DFT results

ordered Zr0.5Ti0.5SnS4, two-dimensional crystal, -3% in-plane biaxial strain | GGA-PBE | nearest-neighbor distance averaged over all atoms: 2.490 angstrom | out-of-plane distance between the outermost atoms: 3.073 angstrom | minimum distance from S to its nearest neighbors: 2.441 angstrom | longest center-to-vertex distance in the S coordination polyhedron: 2.606 angstrom
Cu2PtRh in P4/mmm, tetragonal, keeping the RhPtAl2 lattice | GGA-PBEsol | nearest-neighbor distance averaged over all atoms: 2.609 angstrom | mean bond length between the Cu site and its 14 nearest neighbours: 2.789 angstrom
O4TiV in Pc, monoclinic, biaxially strained by +2.25% in the (001) plane, cell otherwise fixed | GGA-PBE | nearest-neighbor distance averaged over all atoms: 1.850 angstrom | minimum distance from V to its nearest neighbors: 1.843 angstrom | longest center-to-vertex distance in the V coordination polyhedron: 2.110 angstrom
ordered Mg0.5Cd0.5Al2O4 in F-43m, cubic, keeping the MgZnAl4O8 lattice | GGA-PBE | nearest-neighbor distance averaged over all atoms: 1.924 angstrom | mean bond length between the Cd site and its 4 nearest neighbours: 2.051 angstrom
AsGa2N in P-4m2, tetragonal, keeping the Ga2NP lattice | GGA-PBEsol | nearest-neighbor distance averaged over all atoms: 2.086 angstrom | mean bond length between the As site and its 4 nearest neighbours: 2.323 angstrom
SrPbPCl, sheet | GGA-PBEsol | nearest-neighbor distance averaged over all atoms: 2.812 angstrom | out-of-plane distance between the outermost atoms: 4.798 angstrom | unit cell dimension a: 4.164 angstrom | mean bond length between the Cl site and its 3 nearest neighbours: 2.839 angstrom
Cu2STe in Cm, on the lattice of Mn2STe | GGA-PBEsol | nearest-neighbor distance averaged over all atoms: 2.316 angstrom | d_avg (Cu site to first-shell neighbours): 2.302 angstrom
titanium mononitride (TiN), under uniaxial strain of +1.5% in the [111] direction, other dimensions fixed | GGA-PBE | nearest-neighbor distance averaged over all atoms: 2.135 angstrom | minimum distance from Ti to its nearest neighbors: 2.135 angstrom | longest center-to-vertex distance in the Ti coordination polyhedron: 2.135 angstrom